Computed values

According to r2SCAN-D4//ωB97X-D3(BJ), the capture of a free electron by vapor-phase SeH(SH) with dissociation to SeH⁻ + SH (remark: not checked against measurements) has a thermochemical threshold at 0 K of 0.22 eV.
According to PBE0-D3(BJ)//ωB97X-D3(BJ), the gas-phase dipolar dissociation e⁻ + Ru(C2H4)(CO) → Ru(C2H4)⁻ + CO⁺ + e⁻ (remark: not checked against measurements; a ground state's spin is unsure) has a thermochemical threshold at 0 K of 15.58 eV.
At the CCSD(T)//ωB97X-D3(BJ) level, the gas-phase dissociative ionization e⁻ + GaMe3(C2H4) → GaMe3 + C2H4⁺ + 2 e⁻ (remark: not checked against measurements) shows a thermochemical threshold at 0 K of 10.69 eV.
According to r2SCAN-D4//ωB97X-D3(BJ), the gas-phase ion-pair formation e⁻ + HfCpF → HfF⁺ + Cp⁻ + e⁻ (remark: not checked against measurements) has a thermochemical threshold at 0 K of 9.71 eV.
At the B2GP-PLYP-D3(BJ)//ωB97X-D3(BJ) level, the gas-phase dissociative electron attachment e⁻ + WOF4(OMe2) → WOF3(OMe2)⁻ (as loosely held pieces) + F (remark: not checked against measurements; a ground state's spin is unsure) shows a thermochemical threshold at 0 K of 3.72 eV.
According to B2GP-PLYP-D3(BJ)//ωB97X-D3(BJ), ion-pair production in the gas phase (e + TiClBr → TiCl⁺ + Br⁻ + e) (remark: not checked against measurements) has a thermochemical threshold at 0 K of 8.16 eV.
At the ωB97M-V//ωB97X-D3(BJ) level, the gas-phase DEA reaction CoH2 + e⁻ → CoH + H⁻ (remark: not checked against measurements) shows a thermochemical threshold at 0 K of 1.59 eV.
At the CCSD(T)//ωB97X-D3(BJ) level, the gas-phase ion-pair formation e⁻ + SiF(NHMe) → SiF⁻ + NHMe⁺ (rearranged) + e⁻ (remark: not checked against measurements) shows a thermochemical threshold at 0 K of 9.55 eV.